Simulation summary

According to HSEsol, HfTiAsP (space group P6₃mc) has a computed band gap Eg of 0.00 eV.

According to HSE06+D3(BJ), Mo₂TaVSe₈ (space group Pmm2) has a computed band gap Eg of 0.00 eV.

At the HSEsol level, FePd₅Sb (space group P4/mmm) (-2.25% axial strain along [110] at fixed cross-section) shows a computed band gap Eg of 0.00 eV.

According to DFT-HSE06, Ba₆Mo₂N₆O (space group R3̄) has a computed band gap Eg of 1.35 eV.

At the DFT (LDA) level, MoInOF2 (space group P4/mmm) shows a computed band gap Eg of 0.00 eV.

According to vdW-DF-cx, C24H16F4I2N2 (space group P-1) (+2.4% uniaxial strain along [010]) has a computed band gap Eg of 3.02 eV.

At the DFT-HSE06 level, CaLaScCu6 (space group P6/mmm) shows a computed band gap Eg of 0.00 eV.

At the DFT-PBEsol level, Ca₃Mg₂Li₂P₄ (space group P3̄m1) shows a computed band gap Eg of 0.99 eV.

According to DFT-r2SCAN, PdSn (space group Pnma) (+0.8% uniaxial strain along [010]) has a computed band gap Eg of 0.00 eV. In the lab, unstrained PdSn (B31, Pnma) shows a band gap of 0 eV (a metal, no gap).

At the DFT-HSE06 level, Sn₃Si₄C₅ (space group P3m1) (lattice parameters set to Ge₃Si₄C₅ values) shows a computed band gap Eg of 0.00 eV.

At the PBEsol0 level, Be2ZnSe3 (space group Cc) shows a computed band gap Eg of 4.13 eV.

At the HSE06@PBE level, Mg₂CdZnO₄ (space group Pm) (+1.6% strain applied along the [100] axis) shows a computed band gap Eg of 2.93 eV.

At the DFT-HSE06 level, CsNa5As2 (space group Immm) shows a computed band gap Eg of 0.49 eV.

According to DD-RSH-CAM, CH4N2Se (space group Pnma) has a computed band gap Eg of 5.99 eV.

According to DFT-HSE06, V2SnO6 (space group P-31m) (no spin) has a computed band gap Eg of 0.00 eV.

According to DFT-HSE06, Zr8W (space group I4/mmm) has a computed band gap Eg of 0.00 eV.